First-principles data

According to r2SCAN+SOC + Boltzmann transport with a constant relaxation time, Ir$_2$Al$_9$ (P2$_1$/c) (crystal structure from r²SCAN, cell edges a, b, c in order of increasing length) (remark: the same calculation in r2SCAN missed its lab check on Hall coefficients for a constant mean free path; a component's sign depends on the scattering that is assumed) has a direction-averaged ordinary low-field Hall coefficient R$_H$ at 295 K (negative for electrons) of 0.674 ×10⁻¹⁰ m³/C. At the optB88-vdW//rev-vdW-DF2 level, atomic H adsorbate on the Mo$_5$Si$_3$(110) surface with Si termination (remark: the same calculation in rev-vdW-DF2 missed its lab check) shows a formation energy relative to H$_2$(g) of -0.52 eV.